Calculated properties

Task: estimate the rev-vdW-DF2 result for Ni(CH₂CHCH₂)₂ adsorbed on the C₂H₅-precovered (5.3 nm⁻²), Al/Ni-terminated NiAl(110) surface (lateral cell area: 0.94 nm²) (remark: the layer has a lower arrangement that the search missed).
Answer: maximum Ni-C bond length within the adsorbate 2.02 Å and internal C-C bond length of the adsorbate 1.42 Å